Simulation summary

## ZrPbBa2O6 (11-20) [R-3, rhombohedral]
r2SCAN results
surface energy: 1.1 J/m2

## Na6SeS5 (21-30) [P-62m, hexagonal]
r2SCAN+rVV10 results
surface energy: 0.5 J/m2

## Bi2NiLa4 (110) [I-42d, tetragonal], NM calculation
PBEsol results
surface energy: 0.9 J/m2

## LaNiSb [P63/mmc], (10-12) surface, no spin
r2SCAN results
surface energy: 0.9 J/m2

## Hf3CdB4Bi (0001) [P3m1, trigonal]
r2SCAN results
surface energy: 0.2 J/m2

## V3Ge5As (13-1) [C2, monoclinic]
r2SCAN results
surface energy: 1.0 J/m2

## TbCrSi [P4/nmm], (001) surface
PBEsol results
surface energy: 0.9 J/m2

## Ga2Ir5Ca2 (10-11) [R-3m, rhombohedral]
r2SCAN results
surface energy: 1.8 J/m2

## Mo16Ta2H3Te24 (001) [P-1, triclinic]
r2SCAN results
surface energy: 0.3 J/m2

## YLu2N3 (103) [Immm, orthorhombic]
r2SCAN results
surface energy: 1.2 J/m2

## Pd3Lu (111) [Pm-3m, cubic]
r2SCAN+rVV10 results
surface energy: 1.9 J/m2

## TiAl2NiO6 (0001) [R3, rhombohedral]
r2SCAN+U results
remark: may be polar
surface energy: 1.7 J/m2

## V2Si2O8(OH)2·H2O (001) [P-1, triclinic]
r2SCAN+U+rVV10 results
surface energy: 0.2 J/m2

## ZnCu2SiTe2Se2 (100) [C2, monoclinic]
r2SCAN results
surface energy: 0.4 J/m2

## La2Sn [I4/mmm], (001) surface
r2SCAN+rVV10 results
surface energy: 1.1 J/m2

## CuNa15Si16O16N16 (010) [P1, triclinic]
r2SCAN results
surface energy: 0.5 J/m2

## Rh4ZrSc3SbTe3 (110) [P-43m, cubic]
r2SCAN results
surface energy: 1.5 J/m2

## WTa7Si16 (10-10) [P3_121, trigonal]
PBEsol results
surface energy: 2.5 J/m2

## Al10Pd39IrLa6Ca4 (001) [Pmm2, orthorhombic]
r2SCAN results
surface energy: 1.3 J/m2

## IrSnZnMgSbO8 (110) [P2_12_12_1, orthorhombic]
r2SCAN results
remark: may be polar
surface energy: 1.1 J/m2

## orthorhombic Sr2Ge [Pnma], (100) surface
r2SCAN results
surface energy: 0.6 J/m2

## α-VO(SO4) [P4/n], (001) surface
r2SCAN results
surface energy: 0.1 J/m2

## ThAl2SrO6 (02-21) [R32, rhombohedral]
r2SCAN results
surface energy: 1.4 J/m2

## TaOI3 (001) [P2_1/m, monoclinic]
r2SCAN+rVV10 results
surface energy: 0.1 J/m2